Simulation summary

[r²SCAN+rVV10 on rescaled PBEsol geometries] cubic Pt [Fm3̄m], kink on the close-packed B-type step (triangular microfacet) on the (111) surface, unreconstructed, from the vicinal (9 11 5) surface with kinks 6.9 Å apart and terraces 8.0 Å wide (remark: this method missed its lab check): kink energy = 315 meV, mean thermal kink spacing x0 (independent-kink estimate, 25 °C) = 29000 nm, mean thermal kink spacing x0 (independent-kink estimate, 200 °C) = 310 nm, mean thermal kink spacing x0 (independent-kink estimate, 400 °C) = 32 nm